Crystal	Space group	System	Theory	Remark	Result	experiment
KAlS$_{2}$	C2	neutral vacant S site (Va$_{S}$) (4-fold site), 32-atom cell	HSE06	-	calculated maximum bandgap in the neighbourhood of the Fermi energy 3.219 eV; calculated E$_{LUMO}$ − E$_{HOMO}$ 3.219 eV	-
TaVCrC2	R3m	(11-20) surface, 5.9 Å film	PBEsol	-	work function Φ 4.0 eV	-
Nb$_{4}$Ni (010) surface	Fmmm	6.4 Å film	r2SCAN	-	work function Φ 4.4 eV	-
Sn2Si4C3Ge3	Pm	neutral Si-on-Sn antisite (next to 1 C), 24-atom cell, from the pure elements	PBEsol	-	formation energy E$_{f}$ -0.8 eV	-
Ti6CBi2	I4/mmm	(101) surface, 9.7 Å film	HSE06	-	DOS near E$_{F}$ (about ±0.2 eV) 0.802 states/eV per atom	-
SnSi$_{6}$C$_{4}$Ge$_{3}$	P1	In substitutional on Si (In$_{Si}$) (site 1 of 6), 1 in 18	PBEsol	-	DOS near E$_{F}$ (about ±0.4 eV) 0.138 states/eV per atom	-
La$_{4}$YIn$_{5}$ (110) surface	P4/mmm	10.8 Å film	r2SCAN	-	surface energy 0.8 J m⁻²	-
ScIrGa2	Cmcm	(110) surface, 11.5 Å film	rev-vdW-DF2	-	work function Φ 3.7 eV	-
Mg$_{5}$La$_{2}$Y	I4/mmm	-	PET-MAD-S 1.6 (machine-learned potential)	-	average volume per atom 28 A^3/atom	-
Zr3VSe8	R-3m	-	rVV10	-	a 7.468 angstrom; c-axis lattice parameter 18.98 angstrom; density ρ 5.199 g/cc; mean nearest-neighbor separation 2.642 angstrom; average layer-to-layer distance 6.325 angstrom	-
NbCrP (10-10) surface	P-62m	22.1 Å film	PBEsol	-	magnetic moment per atom 0.0 Bohr magnetons per atom	-
Hf$_{3}$Zr$_{2}$N$_{5}$	I4/mmm	O substitutional on N (O$_{N}$) (next to 1 Hf and 5 Zr), 1 in 25	PBEsol	-	DOS near E$_{F}$ (about ±0.4 eV) 0.321 states/eV per atom	-
Pb3SnSe3Te	Amm2	neutral Te vacancy, 32-atom cell	MS2	-	calculated E$_{LUMO}$ − E$_{HOMO}$ 0.000 eV	-
PbBiO$_{2}$F	P2$_{1}$/m	In substitutional on Pb (In$_{Pb}$), 1 in 6	HSE06	-	calculated E$_{LUMO}$ − E$_{HOMO}$ 1.244 eV; net magnetic moment of the simulation cell (spin only) 1 μ_B; largest local spin magnetic moment μ$_{spin}$ 0.158 μ_B	-
Mo$_{3}$SnS$_{7}$Te	P3m1	Sc substitutional on Mo (Sc$_{Mo}$) (site 1 of 3), 1 in 9	N12	doubtful: it includes the strain energy of another functional's geometry	substitutional energy -0.3 eV	-
Ba3Ca3As2P4	P-62m	neutral Ba vacancy, 36-atom cell, from the pure elements	r2SCAN	-	formation energy E$_{f}$ 4.4 eV	-
A15 V$_{3}$Al	-	Ge substitutional on Al (Ge$_{Al}$), 25% Ge	MS-PBEl	-	DOS near E$_{F}$ (about ±0.4 eV) 1.265 states/eV per atom; spin polarization near the Fermi level -13.42 %; net magnetic moment of the simulation cell (spin only) 5.516 μ_B; largest local spin magnetic moment μ$_{spin}$ 0.376 μ_B	-
GeS2	I-42d	-	DD-r2SCANH	-	calculated maximum bandgap in the neighbourhood of the Fermi energy 4.325 eV; calculated E$_{LUMO}$ − E$_{HOMO}$ 4.325 eV	GeS2 (amorphous, glass): optical gap 3.2 eV (approximate)
In$_{2}$PAs	P3m1	neutral vacant As site (Va$_{As}$) (site 3 of 4), 48-atom cell, from the pure elements	r2SCAN+D3(BJ)-ATM	doubtful	formation energy E$_{f}$ 2.9 eV	-
Pt2NiGe4	R-3m	neutral Ge vacancy (6-fold site), 28-atom cell, from the pure elements	SevenNet-l3i5 (machine-learned potential)	-	formation energy E$_{f}$ 1.8 eV	-
barium orthogermanate (Ba$_{2}$GeO$_{4}$)	P2$_{1}$/m	-	MACE-MPA-0 (machine-learned potential)	-	Debye temperature Θ$_{D}$ from the average sound velocity 215.3 K	-
MgSc2MnO6	R-3	-	HSE06	-	E$_{form}$ -2.9 eV per atom	-
Ta$_{5}$Pt	C2/m	-	HISS	-	DOS near E$_{F}$ (about ±0.2 eV) 0.441 states/eV per atom	-
Cd2Sn2P3As	C2	-	r2SCAN0	-	calculated band gap E$_{g}$ 1.7 eV	-